Calculated properties

hexagonal rubidium magnesium trifluoride (No. 194); r2SCAN+rVV10; volume per atom 15.4 A^3/atom